Computed values

* reaction cyclo[C(CH3)(NCH3)N(CH3)Si]* → SiC(CH3)(NCH3)2* on Ni/Si-terminated NiSi(010) (axes b < a < c): r²SCAN+rVV10//rev-vdW-DF2 (remark: not checked against measurements; a bond is so stretched that an adsorbate may be little more than its pieces; the surface itself rearranges; a pose that displaces a surface atom is lower) ΔE_rxn (species adsorbed separately) -0.11 eV